Computed values

GaF3 (gallium fluoride) (P6322) by r2SCAN+rVV10 -> calculated Eg 6.08 eV; vs observed: GaF3 (R-3c): band gap 9.8 eV
AlYAs2 (Amm2) by r2SCAN+rVV10 -> calculated Eg 0.00 eV